DFT results

Compound	Symmetry	Method	Atomic volume [Å³/atom]
Ca5Pd2As	I4/mcm	DFT (r2SCAN)	26